When Ba₆AuInN₂ (space group P2₁/m, no. 11) is calculated with r²SCAN, the volume per atom is 34 Å³ per atom.

When Sr₂PtZnGe₂ (space group P6̄m2, no. 187) is calculated with PBEsol, the crystal density is 6.75 g/cm3 and the N(EF) is 0.77 per eV per atom.